PoSe<sub>3</sub> (Im-3m) was studied in WC (remark: doubtful), where its mixing energy relative to Po and Se in the Pm-3m structure equals 2.666 meV/atom.
Within WC, PoSe (P4/mmm) (remark: doubtful: the cell and its end members may not have kept one structure) is found to have a mixing energy relative to Po and Se in the Pm-3m structure of -2.070 meV/atom.